First-principles data

Si: the Si(001) surface with 1 C, 3 O and 2 H added, structure fa807c
functional: PBEsol
energy from the start: -0.29 eV